Within RPBE on rescaled r2SCAN geometries, an excess fluorine atom in a-TaC (not ZPE-corrected, mean across cells) (remark: not checked against measurements; the glass itself settled at a site, which makes this unsure; a most stable site has a host atom moved to another place, and a lower one may have been missed; a site's energy may be too low, if the glass itself settled; a learned potential made the glass) is found to have an energy change per atom on dissolving from F2 gas into the most stable site of -3.39 eV.
An In atom (bonded to 6 O at 2.11 to 2.35 Å) in amorphous mixed oxide of indium, gallium and zinc in the atomic proportions 3:1:1 (undefected host, quenched structure no. 7) was studied in DFT-r2SCAN (remark: such values missed their lab check, which had only other elements; a learned potential made the glass), where its ¹¹⁵In nuclear quadrupole coupling constant (C_Q) equals -135 MHz and its EFG tensor asymmetry equals 0.80.
SiHCl2 adsorbed on Ni/Si-terminated NiSi(111) precovered with 1.9 (EtCp) per nm² (cell cross-section 1.54 nm^2) was studied in optB88-vdW//rev-vdW-DF2 (remark: the same calculation in rev-vdW-DF2 missed its lab check on clean surfaces; the clean surface's cell may differ in width), where its E_ads − E_ads(clean surface), positive if weaker equals -0.18 eV.
Within DFT-HSE06, a Si dangling bond (backed by three O) with P in place of the Si near the interface of SiO2 on Si0.75Ge0.25(001) strained to Si (distance from interface 2 into the amorphous SiO2: 3.6 Å) (remark: one site in one model) is found to have a net spin magnetic moment in charge state 0 of 0.00 μB, a shortest bond length of the P atom, to O, charge state 0 of 1.617 Å and a net atomic charge on the P atom from IAO population analysis, charge state 0 of 1.31 e.
An O atom (neighbours Ga at 1.85 Å (which has 4 O), Ga at 1.87 Å (3 O), Zn at 2.17 Å (6 O); 2.92 Å from the defect) at an O vacancy (charge 0; the missing O was bonded to 2 Ga and 1 Zn; nearest metals Ga at 1.5 Å, Ga at 1.7 Å, Zn at 2.2 Å, Ga at 3.2 Å and Ga at 3.3 Å) in amorphous Ga-Zn oxide (Ga:Zn = 2:1) (1 eV broadening, energy scale calibrated to ZnO's measured peak) was studied in r2SCAN with half a core hole (remark: such values missed their lab check; a learned potential made the glass), where its onset energy of the oxygen K-edge NEXAFS spectrum at the 0.25 Mb level equals 531.47 eV, its centre of gravity of the oxygen K-edge X-ray absorption spectrum over 528–548 eV equals 539.10 eV, its O K-edge NEXAFS peak position (1st of 4) equals 532.6 eV, its O K-edge XAS peak position (peak 2 of 4) equals 536.0 eV, its E_peak (O K-edge absorption, peak 3 of 4) equals 538.2 eV and its location of the 4th of 4 maxima in the O K-edge absorption cross-section equals 541.7 eV.
N2H4(ads) → 2 NH2(ads) on Ir(111) with 7.8 preadsorbed F atoms per nm² (cell cross-section 1.03 nm^2) was studied in harmonic transition-state theory on RPBE//rev-vdW-DF2 (remark: any barrier to entering the layer is left out), where its common logarithm of the reaction probability per surface collision from the gas phase at 300 °C, layer blocking not included equals 0.0.
Within r2SCAN+rVV10//rev-vdW-DF2, an adlayer of NiCp on Al-terminated NiAl(100) (cell cross-section 1.49 nm^2) (remark: not checked against measurements; a forced packing, past saturation) is found to have an average formation energy per adsorbate with respect to solid Ni, CH4 gas and H2 gas, 5.4 adsorbates/nm² of 5.81 eV.
A free-standing 0.62 nm diameter [0001] nanowire of Al3Pt2 (P-3m1, trigonal) (longitudinal transport at 300 K, one 10-atom Al6Pt4 unit per period) was studied in DFT-r2SCAN (remark: not checked against measurements; gapped, so only thermal carriers conduct and the value is very unsure), where its ballistic conductance equals 0.0824 G₀, its specific ballistic conductance Gb/A equals 0.0208 ×10¹⁵ S/m², its area-normalized ballistic conductance relative to bulk equals 0.0649 and its ratio of electrical conductivity to that of the bulk for a common constant relaxation time equals 0.0288.